First-principles data

Compound & Symmetry & Case & Functional & Conduction-band effective mass [m_e] \\
\hline
ScBi2SbSe6 & #8 & sheet, 1 layer & HISS & 0.21 \\